First-principles data

Crystal, Symmetry, Theory, Result
La3Ir4Zn7, C2/m, r2SCAN, absorptive part of the interband relative permittivity at 3 eV 14; absorptive part of the interband relative permittivity at 5 eV 7.1
S1 Se2 Zr2, #71, r2SCAN, avg. Bader charge (Zr) 1.87 e; avg. Bader charge (Se) -1.19 e; avg. Bader charge (S) -1.36 e
Pd1 Pt1 Ti1 Zn1, #216, r2SCAN, number of 3d electrons per titanium atom in filled states 2.8; barycentre of the filled part of the Ti 3d band referenced to the Fermi energy -2.71 eV; number of 4d electrons per palladium atom in filled states 9.3; barycentre of the filled part of the Pd 4d band referenced to the Fermi energy -3.71 eV; number of 5d electrons per platinum atom in filled states 9.0; barycentre of the filled part of the Pt 5d band referenced to the Fermi energy -4.01 eV
Cl2 Ge1 S1, #52, r2SCAN+rVV10, atomic volume 26.8 Å3/atom
O8 P2 Pb1 V1, #12, r2SCAN+U, atomic volume 12.9 Å3/atom
Be1 I4 In1 K1, #11, r2SCAN+rVV10, barycentre of the filled part of the I 5p band referenced to the valence band edge Ev -1.63 eV
Hf1 Li1 Rb1 Se3, #63, r2SCAN+rVV10, computed bandgap 1.44 eV
Na3 Pa1 Se6 Zr2, #2, r2SCAN, protactinium 6d density of states at the Fermi energy per eV per protactinium atom 0.28; protactinium 5f density of states at the Fermi energy per eV per protactinium atom 0.92; zirconium 4d density of states at the Fermi energy per eV per zirconium atom 0.65; selenium 4p density of states at the Fermi energy per eV per selenium atom 0.039
MgPtZn2, I4/mmm, r2SCAN, absorptive part of the interband relative permittivity at 3 eV 15; absorptive part of the interband relative permittivity at 5 eV 6.4
La2 Pd2 Y3, #12, r2SCAN, La-site Vzz -10.7 ×10²¹ V/m²; EFG asymmetry parameter η at the La site 0.47; abs(CQ) for La 53.4 MHz; position of the highest-frequency peak in the lanthanum NQR spectrum 11.2 MHz; Pd-site Vzz 7.09 ×10²¹ V/m²; EFG asymmetry parameter η at the Pd site 0.84
Cl6 Cs1 Os1 Tl1, #5, r2SCAN+rVV10, effective electron mass in the a direction 10 m0
Fe1 Na1 Nb1 Se3, #11, r2SCAN, electron DOS effective mass 1.8 m0; effective density of states for electrons at T = 300 K 5.9e+19 cm^-3; energy offset of the next same-spin conduction band 0.09 eV; hole effective mass 1.2 m0; DOS effective mass m*_DOS (holes) 4.7 m0; Nv at 300 K 2.5e+20 cm^-3
Tl2CoGeO6, R3, HSE06, computed bandgap 0.97 eV
Cu2 Gd1 O4 Tm1, #164, r2SCAN, "valence-band hole effective mass within the ab plane 2.7 m0; m*h,∥c 14 m0"
Ca4PtGa, C2/c, r2SCAN, computed Eg (with SOC) 0.00 eV
Tb2SiO4Se, Pbcm, r2SCAN, number of 5d electrons per terbium atom in filled states 1.3; barycentre of the filled part of the Tb 5d band referenced to the valence band edge Ev -4.67 eV; number of 3p electrons per silicon atom in filled states 0.9; barycentre of the filled part of the Si 3p band referenced to the valence band edge Ev -6.84 eV; number of 2p electrons per oxygen atom in filled states 5.0; barycentre of the filled part of the O 2p band referenced to the valence band edge Ev -5.25 eV